Compound, Space group, Case, Functional, Remark, Ionization potential [eV]
MnAg3S4, "I-42m, No. 121", "(100) surface, 5.6 Å film", HSE12s, doubtful: this k-mesh is coarse for a metal, 5.97